compound, space group, theory, result
cubic V6CrSi, Pm-3, r²SCAN, μ_0M_s 0.020 T; spin polarisation P(EF) 6 %
SrY3Ir, P21/m, r²SCAN, μ_0M_s 0.004 T; spin polarisation P(EF) 1 %
Rh4IrCu, C2/m, r²SCAN, μ_0M_s 0.028 T; spin polarisation P(EF) 1 %
tetragonal Mn3Al5, I4/mmm, r²SCAN, μ_0M_s 0.29 T; spin polarisation P(EF) -24 %
cubic KEuPd4, F-43m, r²SCAN, μ_0M_s 0.67 T; spin polarisation P(EF) 67 %
tetragonal ordered Zr0.2Ti0.8Fe, P4/mmm, r²SCAN, μ_0M_s 0.26 T; spin polarisation P(EF) -20 %
CeYSeS, R3m, r²SCAN, μ_0M_s 0.14 T; spin polarisation P(EF) 20 %
tetragonal Ba2AmS6, P42/nmc, r2SCAN+rVV10, μ_0M_s 0.25 T